Compound  System  Method  Ni 3d AO contribution to the excess-electron MO (fragmented anion) [%]  Ni 4s AO contribution to the excess-electron MO (fragmented anion) [%]  RMS radius of the excess-electron orbital in the fragmented anion [Å]
gaseous NiMe2(tmeda)  name: dimethyl(tetramethylethylenediamine)nickel  ωB97M-V//ωB97X-D3(BJ)  65  28  1.4